First-principles data

hydroxylated β-Ga2O3(010) with 5.8 terminal and 5.8 bridging OH per nm², etch step HBr(g) → Br (on 1 Ga) + H (on 1 OH) (HBr splitting its H-Br bond, starting over Ga and O), 1.37 nm² cell | r²SCAN+rVV10 (remark: not checked against measurements) | adsorption energy E_ads before reaction (negative = exothermic): -0.44 eV
3C-SiC(001) (2×1), H-covered apart from the site, reaction Al(CH3)3(g) → Al(CH3)2* + CH3* (dissociative adsorption) at the two atoms of one dimer (bare Si and bare Si), 1.52 nm² cell | RPBE//r²SCAN+rVV10 (remark: not checked against measurements) | E_ads before reaction (negative = bound): -0.09 eV | reaction energy ΔE, separated reactants → product: -2.11 eV